Relaxed structures from a DFT study of Au on B's site at the B core of the 90° Shockley partial in BAs (F-43m)

They can include metastable forms and reference structures, such as a clean host or a free molecule. Learned potentials proposed many of the starting structures, and made any amorphous part.

The defect in the dipole's cell (As288AuB287, charge +2), relaxed in r2SCAN:
576
Lattice="16.5858 -16.6472 0.0114 18.557 16.6472 -0.0169 0 0 13.5337" pbc="T T T"
As 17.327 -14.202 0.01
B 19.244 -13.497 0.013
As 13.285 -11.441 0.012
As 19.151 -11.423 0.01
B 15.237 -10.737 0.013
B 21.069 -10.71 0.01
As 9.281 -8.683 0.014
As 15.201 -8.655 0.012
As 21.042 -8.649 0.005
B 17.159 -7.966 0.011
As 17.178 -5.89 0.014
As 22.987 -5.916 0.006
B 24.932 -5.26 0.023
B 7.263 -5.188 0.01
B 13.262 -5.174 0.01
B 19.141 -5.204 0.01
As 24.963 -3.209 0.031
As 7.203 -3.098 0.016
As 13.341 -3.087 0.016
As 19.223 -3.13 0.012
B 21.195 -2.452 0.003
B 3.213 -2.434 0.015
B 15.355 -2.413 0.014
As 3.001 -0.341 0.047
As 15.574 -0.339 0.031
B 0.988 0.361 0.01
B 17.559 0.351 0.009
As 17.796 2.424 0.015
As 29.996 2.376 0.011
As 6.511 2.483 0.009
B 25.823 3.012 0.034
B 19.785 3.116 0.009
B 31.936 3.129 0.003
B 14.018 3.186 0.027
As 25.848 5.13 0.014
As 14.088 5.236 0.02
As 19.891 5.192 0.008
B 27.839 5.842 0.001
B 16.029 5.908 0.012
B 21.873 5.872 0.008
B 10.259 5.96 0.001
As 10.255 7.988 0.003
As 16.057 7.968 0.009
As 21.906 7.959 0.005
B 12.196 8.644 0.021
B 23.876 8.648 0.008
B 17.997 8.661 0.003
As 12.184 10.681 0.035
As 17.976 10.732 -0.001
As 23.86 10.746 0
B 14.106 11.377 -0.004
B 19.914 11.431 -0.004
As 19.833 13.508 -0.007
B 15.94 14.181 -0.013
B 26.904 -2.583 0.108
B 6.78 0.384 0.134
As 12.085 2.569 0.054
B 11.611 0.587 0.342
As 27.211 -0.588 0.41
B 9.983 0.578 1.121
As 29.486 -0.556 1.538
As 10.319 -3.02 1.614
As 9.342 2.554 1.57
As 14.406 -14.213 1.701
B 16.333 -13.498 1.703
As 16.234 -11.426 1.702
As 22.042 -11.393 1.691
B 12.255 -10.783 1.703
B 18.17 -10.73 1.701
As 12.236 -8.672 1.699
As 18.135 -8.658 1.7
As 23.932 -8.642 1.686
B 8.292 -7.973 1.707
B 14.21 -7.968 1.705
B 20.077 -7.965 1.699
B 25.875 -7.997 1.703
As 25.873 -5.97 1.71
As 14.229 -5.874 1.708
As 20.094 -5.899 1.7
As 8.295 -5.85 1.698
B 16.211 -5.194 1.707
B 22.043 -5.22 1.699
B 10.284 -5.135 1.659
As 22.11 -3.153 1.7
As 4.242 -3.106 1.71
As 16.294 -3.114 1.713
B 29.699 -2.581 1.693
B 24.062 -2.493 1.716
B 6.201 -2.37 1.73
B 12.395 -2.353 1.695
B 18.284 -2.428 1.704
As 18.482 -0.355 1.696
As 24.236 -0.41 1.683
B 20.484 0.339 1.67
B 33.228 0.35 1.67
B 14.707 0.368 1.739
As 14.913 2.444 1.717
As 20.746 2.409 1.693
As 3.642 2.458 1.697
B 28.87 2.982 1.7
B 16.872 3.128 1.71
B 22.781 3.072 1.693
B 5.521 3.198 1.679
B 11.192 3.32 1.709
As 28.827 5.118 1.691
As 16.971 5.199 1.704
As 22.859 5.164 1.696
As 11.214 5.322 1.708
B 24.859 5.829 1.715
B 13.151 5.943 1.708
B 18.931 5.891 1.7
B 7.363 5.977 1.654
As 24.878 7.949 1.7
As 13.164 7.978 1.711
As 18.967 7.967 1.696
B 15.094 8.66 1.7
B 20.925 8.66 1.694
As 15.073 10.714 1.697
As 20.909 10.744 1.69
B 16.994 11.42 1.689
B 22.864 11.452 1.69
As 16.916 13.487 1.68
B 18.826 14.2 1.68
As 18.616 16.292 1.678
B 27.804 -5.317 1.757
As 27.797 -3.29 1.799
As 12.746 -0.282 1.793
B 3.965 0.378 1.755
As 26.738 2.312 1.774
As 6.033 -0.268 1.891
B 26.192 0.283 1.938
As 9.884 -0.236 3.089
B 9.413 -2.3 3.305
As 32.27 -0.383 3.329
B 23.302 0.303 3.346
B 30.23 0.311 3.308
B 8.351 3.292 3.266
As 8.334 5.311 3.324
As 17.327 -14.201 3.392
B 19.237 -13.487 3.393
As 13.279 -11.448 3.392
As 19.148 -11.422 3.391
B 15.233 -10.741 3.392
B 21.067 -10.717 3.385
As 9.281 -8.689 3.396
As 15.201 -8.659 3.394
As 21.036 -8.662 3.388
B 11.25 -7.958 3.388
B 17.159 -7.968 3.392
B 22.967 -7.978 3.381
As 17.178 -5.892 3.395
As 22.971 -5.94 3.39
As 11.26 -5.84 3.376
B 24.912 -5.315 3.394
B 13.254 -5.161 3.403
B 19.14 -5.206 3.393
B 7.31 -5.12 3.393
As 24.927 -3.297 3.399
As 30.637 -3.208 3.404
As 13.315 -3.066 3.418
As 19.221 -3.132 3.393
As 7.301 -2.983 3.387
B 3.188 -2.434 3.386
B 15.344 -2.408 3.412
B 21.185 -2.448 3.389
As 21.349 -0.372 3.374
As 2.952 -0.341 3.389
B 0.981 0.359 3.372
B 17.571 0.352 3.416
As 17.805 2.424 3.399
As 23.715 2.361 3.414
As 29.964 2.384 3.371
As 12.042 2.487 3.392
As 6.473 2.563 3.383
B 13.988 3.148 3.404
B 19.795 3.114 3.389
B 31.923 3.119 3.37
As 25.843 5.124 3.432
As 14.071 5.213 3.397
As 19.897 5.193 3.388
B 27.839 5.833 3.393
B 16.018 5.893 3.394
B 21.881 5.875 3.386
B 10.253 5.979 3.387
As 10.253 8.001 3.394
As 16.05 7.956 3.389
As 21.914 7.968 3.383
B 12.196 8.642 3.405
B 17.99 8.654 3.387
B 23.89 8.668 3.386
As 12.189 10.674 3.423
As 17.97 10.725 3.381
As 23.886 10.78 3.378
B 14.101 11.385 3.395
B 19.905 11.425 3.378
As 19.821 13.5 3.369
B 15.933 14.181 3.369
B 26.824 -2.593 3.507
As 15.564 -0.335 3.451
B 11.819 0.4 3.477
B 25.813 3.005 3.476
B 6.932 0.568 3.656
As 26.511 -0.592 3.812
B 8.57 0.562 4.406
As 24.223 -0.566 4.93
As 9.194 2.526 4.936
B 33.204 0.347 5.03
B 7.368 5.961 5.035
As 18.602 16.29 5.033
As 14.388 -14.216 5.08
B 16.32 -13.503 5.081
As 16.227 -11.43 5.084
As 22.034 -11.383 5.081
B 12.28 -10.751 5.086
B 18.163 -10.732 5.081
As 12.252 -8.656 5.08
As 18.129 -8.662 5.085
As 23.936 -8.647 5.069
B 8.289 -7.977 5.087
B 14.219 -7.96 5.086
B 20.07 -7.972 5.08
B 25.873 -7.982 5.092
As 25.873 -5.953 5.099
As 8.291 -5.856 5.079
As 14.237 -5.873 5.089
As 20.085 -5.911 5.085
B 27.808 -5.303 5.125
B 16.218 -5.194 5.089
B 22.029 -5.244 5.081
B 10.274 -5.131 5.071
As 22.08 -3.193 5.082
As 4.213 -3.127 5.068
As 16.304 -3.118 5.095
As 10.295 -3.01 5.053
B 24.02 -2.579 5.076
B 29.659 -2.505 5.084
B 6.149 -2.374 5.056
B 18.291 -2.428 5.089
B 12.343 -2.349 5.132
As 18.494 -0.353 5.1
As 29.478 -0.412 5.05
As 5.781 -0.288 5.084
B 20.474 0.344 5.077
B 3.828 0.373 5.083
As 14.896 2.441 5.101
As 20.733 2.415 5.087
As 3.629 2.464 5.07
B 16.866 3.122 5.089
B 22.75 3.094 5.085
B 28.953 3.085 5.092
B 5.512 3.221 5.073
B 11.133 3.184 5.07
As 11.18 5.242 5.07
As 16.968 5.196 5.085
As 22.848 5.177 5.083
As 28.878 5.172 5.08
B 13.125 5.904 5.087
B 18.93 5.885 5.08
B 24.846 5.852 5.098
As 13.149 7.953 5.091
As 18.965 7.961 5.077
As 24.872 7.958 5.082
B 15.086 8.639 5.08
B 20.922 8.651 5.075
As 15.072 10.693 5.076
As 20.901 10.734 5.068
B 16.989 11.415 5.071
B 22.851 11.437 5.065
As 16.914 13.487 5.062
B 18.824 14.199 5.057
As 27.796 -3.273 5.16
B 14.594 0.373 5.159
As 26.986 2.347 5.163
As 12.524 -0.262 5.261
B 27.529 0.306 5.325
As 8.642 -0.269 6.4
As 7.178 -3.097 6.742
B 9.126 -2.334 6.671
As 21.429 -0.381 6.733
As 32.353 -0.376 6.74
B 23.482 0.303 6.702
B 30.411 0.305 6.711
B 6.69 0.384 6.734
As 23.754 2.37 6.746
As 6.481 2.487 6.742
B 8.341 3.255 6.663
As 8.323 5.285 6.718
As 17.317 -14.203 6.773
B 19.23 -13.489 6.769
As 13.285 -11.442 6.78
As 19.144 -11.419 6.772
B 15.236 -10.737 6.78
B 21.061 -10.701 6.762
As 9.281 -8.685 6.78
As 15.201 -8.655 6.78
As 21.039 -8.645 6.774
B 11.254 -7.966 6.769
B 17.159 -7.966 6.779
B 22.977 -7.967 6.764
As 11.269 -5.858 6.755
As 17.178 -5.89 6.783
As 22.987 -5.917 6.775
B 24.932 -5.26 6.789
B 7.254 -5.187 6.763
B 13.261 -5.175 6.782
B 19.141 -5.205 6.778
As 24.963 -3.208 6.799
As 30.64 -3.224 6.76
As 13.338 -3.088 6.789
As 19.223 -3.13 6.781
B 21.195 -2.452 6.771
B 3.19 -2.437 6.765
B 15.354 -2.414 6.787
As 2.922 -0.346 6.769
As 15.574 -0.341 6.805
B 0.948 0.355 6.761
B 17.56 0.351 6.782
As 17.796 2.423 6.783
As 29.996 2.376 6.779
As 12.074 2.558 6.796
B 25.823 3.012 6.801
B 19.785 3.115 6.777
B 31.936 3.128 6.771
B 14.01 3.181 6.784
As 25.848 5.13 6.781
As 14.082 5.231 6.781
As 19.89 5.191 6.775
B 27.839 5.841 6.768
B 16.024 5.904 6.776
B 21.872 5.87 6.775
B 10.25 5.95 6.757
As 10.252 7.981 6.763
As 16.053 7.964 6.774
As 21.903 7.956 6.769
B 12.192 8.64 6.784
B 23.873 8.645 6.772
B 17.993 8.657 6.768
As 12.182 10.678 6.799
As 17.97 10.727 6.763
As 23.853 10.741 6.759
B 14.104 11.374 6.762
B 19.906 11.425 6.759
As 19.819 13.5 6.752
B 15.939 14.179 6.754
B 26.905 -2.583 6.876
B 11.609 0.572 7.059
As 27.213 -0.588 7.179
B 9.948 0.595 7.709
As 29.488 -0.557 8.307
As 9.348 2.557 8.289
As 22.033 -11.374 8.449
B 10.273 -5.132 8.421
As 10.289 -3.013 8.366
B 6.154 -2.409 8.434
As 5.831 -0.331 8.378
B 20.484 0.339 8.439
B 33.228 0.348 8.444
B 3.868 0.364 8.448
As 3.621 2.456 8.447
B 5.505 3.197 8.415
B 7.369 5.956 8.415
As 16.916 13.486 8.448
B 18.827 14.199 8.447
As 18.614 16.291 8.449
As 14.405 -14.214 8.471
B 16.332 -13.501 8.47
As 16.234 -11.428 8.47
B 12.255 -10.783 8.471
B 18.17 -10.732 8.467
As 12.235 -8.672 8.466
As 18.134 -8.659 8.469
As 23.935 -8.649 8.45
B 8.289 -7.973 8.471
B 14.21 -7.969 8.474
B 20.076 -7.965 8.467
B 25.877 -8.003 8.466
As 25.873 -5.973 8.475
As 8.285 -5.85 8.455
As 14.228 -5.874 8.478
As 20.094 -5.899 8.47
B 27.804 -5.32 8.522
B 16.211 -5.195 8.476
B 22.044 -5.223 8.467
As 22.111 -3.154 8.468
As 4.209 -3.131 8.459
As 16.293 -3.115 8.482
B 29.7 -2.582 8.461
B 24.063 -2.494 8.483
B 12.374 -2.351 8.464
B 18.283 -2.429 8.472
As 18.482 -0.355 8.466
As 24.236 -0.41 8.45
As 12.706 -0.277 8.548
B 14.686 0.371 8.509
As 26.738 2.312 8.541
As 14.903 2.444 8.479
As 20.745 2.409 8.46
B 28.871 2.981 8.468
B 16.867 3.126 8.475
B 22.78 3.072 8.46
B 11.193 3.322 8.454
As 28.827 5.118 8.459
As 16.967 5.198 8.468
As 22.858 5.163 8.463
As 11.215 5.322 8.462
B 24.858 5.828 8.481
B 13.152 5.943 8.47
B 18.928 5.888 8.465
As 24.875 7.947 8.465
As 13.163 7.978 8.475
As 18.963 7.963 8.461
B 15.094 8.66 8.466
B 20.92 8.653 8.459
As 15.073 10.713 8.463
As 20.898 10.735 8.453
B 16.994 11.419 8.456
B 22.851 11.432 8.451
As 27.798 -3.292 8.565
B 26.192 0.282 8.706
As 9.786 -0.262 9.806
B 8.402 3.253 10.033
B 22.97 -7.988 10.148
As 11.254 -5.836 10.139
As 7.262 -3.002 10.133
B 9.365 -2.336 10.076
As 21.35 -0.372 10.141
As 32.275 -0.383 10.103
B 23.303 0.303 10.112
B 30.233 0.31 10.079
B 0.996 0.356 10.148
As 29.965 2.384 10.14
As 6.472 2.712 10.115
B 31.924 3.118 10.139
As 8.347 5.312 10.093
As 21.91 7.964 10.149
As 17.971 10.727 10.148
As 23.876 10.768 10.141
B 19.908 11.424 10.145
As 19.823 13.501 10.138
B 15.937 14.181 10.138
As 17.328 -14.205 10.161
B 19.242 -13.496 10.158
As 13.28 -11.449 10.16
As 19.148 -11.426 10.159
B 15.234 -10.743 10.16
B 21.069 -10.726 10.154
As 9.278 -8.686 10.162
As 15.201 -8.661 10.162
As 21.036 -8.662 10.157
B 11.247 -7.956 10.153
B 17.159 -7.97 10.161
As 17.179 -5.894 10.163
As 22.972 -5.944 10.156
B 24.914 -5.319 10.161
B 13.248 -5.159 10.169
B 19.14 -5.206 10.161
B 7.294 -5.134 10.152
As 24.927 -3.3 10.166
As 30.639 -3.208 10.172
As 13.305 -3.062 10.183
As 19.222 -3.133 10.16
B 3.2 -2.443 10.153
B 15.337 -2.406 10.178
B 21.185 -2.449 10.156
As 2.976 -0.344 10.157
As 15.549 -0.334 10.217
Au 7.251 0.348 10.243
B 11.797 0.444 10.237
B 17.562 0.352 10.181
As 17.8 2.424 10.165
As 23.715 2.361 10.181
As 12.031 2.515 10.155
B 25.813 3.005 10.243
B 19.791 3.113 10.156
B 13.989 3.153 10.169
As 25.842 5.125 10.198
As 14.071 5.219 10.163
As 19.894 5.192 10.155
B 27.838 5.835 10.159
B 16.02 5.894 10.159
B 21.878 5.872 10.153
B 10.271 5.976 10.152
As 10.254 8.002 10.159
As 16.05 7.959 10.156
B 12.201 8.641 10.172
B 17.992 8.654 10.153
B 23.885 8.66 10.152
As 12.189 10.674 10.189
B 14.103 11.385 10.162
B 26.824 -2.596 10.274
As 26.511 -0.593 10.579
B 8.937 0.62 11.538
As 24.223 -0.567 11.697
As 14.391 -14.217 11.849
As 12.25 -8.655 11.845
As 23.939 -8.649 11.838
B 20.071 -7.975 11.849
As 8.285 -5.853 11.847
B 22.029 -5.246 11.847
B 10.269 -5.134 11.838
As 22.08 -3.195 11.847
As 4.212 -3.133 11.846
As 10.286 -3.014 11.823
B 24.02 -2.581 11.842
As 29.476 -0.412 11.817
B 20.473 0.345 11.841
B 33.219 0.348 11.805
As 3.639 2.461 11.841
As 9.274 2.595 11.767
As 28.877 5.173 11.847
As 11.206 5.277 11.848
B 7.38 5.949 11.808
B 18.931 5.886 11.848
As 18.965 7.963 11.845
As 24.87 7.959 11.849
B 15.094 8.647 11.848
B 20.924 8.651 11.843
As 15.077 10.699 11.845
As 20.902 10.736 11.837
B 16.995 11.42 11.839
B 22.859 11.429 11.835
As 16.922 13.491 11.832
B 18.836 14.201 11.831
As 18.628 16.292 11.814
B 16.325 -13.505 11.852
As 16.229 -11.432 11.853
As 22.043 -11.379 11.852
B 12.279 -10.75 11.852
B 18.168 -10.737 11.852
As 18.13 -8.665 11.852
B 8.287 -7.975 11.854
B 14.218 -7.96 11.852
B 25.877 -7.986 11.86
As 25.873 -5.954 11.867
As 14.235 -5.873 11.853
As 20.085 -5.912 11.851
B 27.809 -5.305 11.893
B 16.216 -5.194 11.854
As 27.796 -3.274 11.927
As 16.303 -3.117 11.858
B 29.659 -2.506 11.852
B 6.17 -2.419 11.859
B 18.291 -2.427 11.853
B 12.331 -2.343 11.894
As 18.493 -0.353 11.863
B 3.881 0.373 11.856
B 14.575 0.377 11.921
As 26.986 2.347 11.93
As 14.889 2.444 11.87
As 20.732 2.416 11.852
B 16.863 3.123 11.856
B 22.749 3.094 11.851
B 28.953 3.086 11.859
B 5.534 3.19 11.853
B 11.188 3.241 11.86
As 16.967 5.198 11.853
As 22.848 5.177 11.85
B 13.144 5.924 11.858
B 24.845 5.852 11.865
As 13.159 7.966 11.861
As 12.483 -0.252 12.035
As 5.809 -0.356 12.071
B 27.527 0.306 12.091
As 8.737 -0.284 13.357
B 11.254 -7.967 13.535
B 22.977 -7.966 13.531
As 11.27 -5.86 13.522
As 30.641 -3.223 13.526
B 9.16 -2.355 13.47
As 21.429 -0.381 13.498
As 32.352 -0.375 13.505
B 23.481 0.303 13.468
B 30.411 0.306 13.477
As 23.753 2.371 13.512
B 8.362 3.271 13.472
As 8.33 5.297 13.505
